DFT results

With RPBE on rescaled r2SCAN geometries, we obtain for a substrate-free layer, 0.67 nm thick, parallel to the (010) plane of nickel monosilicide (space group Pnma) (4 atomic layers, with 3.5 N atoms/nm² adsorbed in an ordered layer on the top face, 300 K, current along [001]) (remark: not checked against measurements) a ballistic conductance normalised to width of 2.79 G₀/nm, an area-specific ballistic conductance G_bal/A of 0.319 ×10¹⁵ S/m², a ballistic conductance per unit area relative to bulk of 0.651, an electrical conductivity normalized to the bulk value for the same constant relaxation time of 0.320 and a ballistic conductance relative to the clean film along the same crystal direction of 0.699.
With PBEsol on rescaled r2SCAN geometries, we obtain for a substrate-free layer, 1.09 nm thick, parallel to the (110) plane of iridium (space group Fm-3m) (8 atomic layers, with 9.5 F atoms/nm² adsorbed in an ordered layer on the top face, 300 K, current along [1-10]) (remark: not checked against measurements; functionals differ widely on its moments) a ballistic conductance per unit width at E − E_F = -0.2 eV of 17.4 G₀/nm, a ballistic conductance per unit width at E − E_F = -0.1 eV of 17.3 G₀/nm, a ballistic conductance per unit width at E − E_F = +0.1 eV of 18.9 G₀/nm and a ballistic conductance per unit width at E − E_F = +0.2 eV of 19.8 G₀/nm.
With PBEsol on rescaled r2SCAN geometries, we obtain for a free-standing 3.07 nm thick (111) film of CoSi2 (space group Fm-3m) (30 atomic layers, both faces Si-terminated and cut 0.77 Å above the next Co layer, with 8.2 O atoms/nm² adsorbed in an ordered layer on the top face, 300 K, current along [10-1]) (remark: not checked against measurements) a ballistic conductance normalised to width of 29.5 G₀/nm, an area-specific ballistic conductance G_bal/A of 0.746 ×10¹⁵ S/m², a ballistic conductance per unit area relative to bulk of 0.928, an electrical conductivity normalized to the bulk value for the same constant relaxation time of 0.723 and a ballistic conductance relative to the clean film along the same crystal direction of 0.986.
Calculations on a free-standing 1.11 nm thick (0001) film of MoP (space group P-6m2) (7 atomic layers, both faces P-terminated, 300 K, current along [1-100]) with PBEsol + non-self-consistent spin-orbit coupling on rescaled r2SCAN geometries (remark: not checked against measurements; very sensitive to the Fermi level) yield a ballistic conductance per unit width at E − E_F = -0.2 eV of 8.26 G₀/nm, a ballistic conductance per unit width at E − E_F = -0.1 eV of 4.69 G₀/nm, a ballistic conductance per unit width at E − E_F = +0.1 eV of 6.10 G₀/nm and a ballistic conductance per unit width at E − E_F = +0.2 eV of 8.57 G₀/nm.
Calculations on a free-standing 0.64 nm thick (001) film of TiSi2 (space group Fddd) (with a the shortest axis and c the longest, 3 atomic layers, with 5.1 H atoms/nm² adsorbed in an ordered layer on the top face, 300 K, current along [1-10]) with PBEsol on rescaled r2SCAN geometries (remark: not checked against measurements) yield a ballistic conductance normalised to width of 3.00 G₀/nm, an area-specific ballistic conductance G_bal/A of 0.366 ×10¹⁵ S/m², a ballistic conductance per unit area relative to bulk of 0.585, an electrical conductivity normalized to the bulk value for the same constant relaxation time of 0.310 and a ballistic conductance relative to the clean film along the same crystal direction of 0.718.
Calculations on a substrate-free layer, 2.18 nm thick, parallel to the (111) plane of nickel disilicide (space group Fm-3m) (21 atomic layers, both faces Si-terminated and cut 0.78 Å above the next Ni layer, 300 K, current along [10-1]) with PBEsol on rescaled r2SCAN geometries (remark: not checked against measurements) yield a ballistic conductance normalised to width of 14.5 G₀/nm, an area-specific ballistic conductance G_bal/A of 0.514 ×10¹⁵ S/m², a ballistic conductance per unit area relative to bulk of 0.881 and an electrical conductivity normalized to the bulk value for the same constant relaxation time of 0.679.
With RPBE on rescaled PBEsol geometries, we obtain for a free-standing 1.76 nm thick (100) film of Pt (space group Fm-3m) (9 atomic layers, 300 K, current along [001]) (remark: not checked against measurements) a ballistic conductance per unit width at E − E_F = -0.2 eV of 40.1 G₀/nm, a ballistic conductance per unit width at E − E_F = -0.1 eV of 38.8 G₀/nm, a ballistic conductance per unit width at E − E_F = +0.1 eV of 31.5 G₀/nm and a ballistic conductance per unit width at E − E_F = +0.2 eV of 28.3 G₀/nm.
With RPBE on rescaled r2SCAN geometries, we obtain for a free-standing 1.02 nm thick (100) film of Al3Sc (space group Pm-3m) (5 atomic layers, both faces Al-terminated, 300 K, current along [011]) (remark: not checked against measurements) a ballistic conductance normalised to width of 7.21 G₀/nm, an area-specific ballistic conductance G_bal/A of 0.540 ×10¹⁵ S/m², a ballistic conductance per unit area relative to bulk of 0.962 and an electrical conductivity normalized to the bulk value for the same constant relaxation time of 0.871.
Calculations on a free-standing 0.43 nm thick (0001) film of Ru (space group P63/mmc) (2 atomic layers, 300 K, current along [11-20]) with RPBE on rescaled r2SCAN geometries (remark: not checked against measurements) yield a ballistic conductance normalised to width of 8.77 G₀/nm, an area-specific ballistic conductance G_bal/A of 1.58 ×10¹⁵ S/m², a ballistic conductance per unit area relative to bulk of 1.10 and an electrical conductivity normalized to the bulk value for the same constant relaxation time of 0.798.
With PBEsol, we obtain for a substrate-free layer, 0.41 nm thick, parallel to the (111) plane of cobalt aluminide (space group Pm-3m) (5 atomic layers, both faces Al-terminated, 300 K, current along [1-21]) (remark: not checked against measurements) a ballistic conductance per unit width at E − E_F = -0.2 eV of 4.99 G₀/nm, a ballistic conductance per unit width at E − E_F = -0.1 eV of 5.53 G₀/nm, a ballistic conductance per unit width at E − E_F = +0.1 eV of 3.24 G₀/nm and a ballistic conductance per unit width at E − E_F = +0.2 eV of 3.76 G₀/nm.
With PBEsol + non-self-consistent spin-orbit coupling on rescaled r2SCAN geometries, we obtain for a substrate-free layer, 1.71 nm thick, parallel to the (100) plane of rhodium (space group Fm-3m) (9 atomic layers, 300 K, current along [011]) (remark: not checked against measurements) a ballistic conductance normalised to width of 36.4 G₀/nm, an area-specific ballistic conductance G_bal/A of 1.66 ×10¹⁵ S/m², a ballistic conductance per unit area relative to bulk of 0.726 and an electrical conductivity normalized to the bulk value for the same constant relaxation time of 0.554.
With RPBE on rescaled r2SCAN geometries, we obtain for a substrate-free layer, 1.1 nm thick, parallel to the (100) plane of cobalt monosilicide (space group P213) (20 atomic layers, both faces Co/Si-terminated and cut 1.32 Å above the next Co/Si layer, 300 K, current along the less conductive in-plane <100> axis) (remark: not checked against measurements; functionals differ widely on its moments) a ballistic conductance normalised to width of 3.65 G₀/nm, an area-specific ballistic conductance G_bal/A of 0.254 ×10¹⁵ S/m², a ballistic conductance per unit area relative to bulk of 3.37, an electrical conductivity normalized to the bulk value for the same constant relaxation time of 2.34 and a percentage of ballistic conductance carried by majority-spin electrons of 52 %.
Calculations on a substrate-free layer, 0.67 nm thick, parallel to the (100) plane of trimolybdenum silicide (space group Pm-3n) (5 atomic layers, both faces Mo/Si-terminated, 300 K, current along the less conductive in-plane <100> axis) with PBEsol + non-self-consistent spin-orbit coupling on rescaled r2SCAN geometries (remark: not checked against measurements) yield a ballistic conductance normalised to width of 5.95 G₀/nm, an area-specific ballistic conductance G_bal/A of 0.690 ×10¹⁵ S/m², a ballistic conductance per unit area relative to bulk of 0.857 and an electrical conductivity normalized to the bulk value for the same constant relaxation time of 0.557.
Calculations on a substrate-free layer, 1.34 nm thick, parallel to the (110) plane of molybdenum (space group Im-3m) (6 atomic layers, 300 K, current along [1-1-1]) with r2SCAN (remark: not checked against measurements) yield a ballistic conductance per unit width at E − E_F = -0.2 eV of 22.0 G₀/nm, a ballistic conductance per unit width at E − E_F = -0.1 eV of 22.1 G₀/nm, a ballistic conductance per unit width at E − E_F = +0.1 eV of 24.3 G₀/nm and a ballistic conductance per unit width at E − E_F = +0.2 eV of 26.1 G₀/nm.
With r2SCAN, we obtain for a substrate-free layer, 1.95 nm thick, parallel to the (100) plane of AlIr (space group Pm-3m) (13 atomic layers, both faces Al-terminated, 300 K, current along [010]) (remark: not checked against measurements; the relaxation wasn't fully converged; magnetic here, unlike the bulk, perhaps spuriously) a ballistic conductance normalised to width of 8.58 G₀/nm, an area-specific ballistic conductance G_bal/A of 0.342 ×10¹⁵ S/m², a ballistic conductance per unit area relative to bulk of 1.06, an electrical conductivity normalized to the bulk value for the same constant relaxation time of 0.996 and a percentage of ballistic conductance carried by majority-spin electrons of 68 %.
Calculations on a free-standing 0.41 nm thick (11-20) film of Os (space group P63/mmc) (3 atomic layers, 300 K, current along [0001]) with PBEsol on rescaled r2SCAN geometries (remark: not checked against measurements; functionals differ widely on its moments) yield a ballistic conductance normalised to width of 8.24 G₀/nm, an area-specific ballistic conductance G_bal/A of 1.56 ×10¹⁵ S/m², a ballistic conductance per unit area relative to bulk of 1.08 and an electrical conductivity normalized to the bulk value for the same constant relaxation time of 0.537.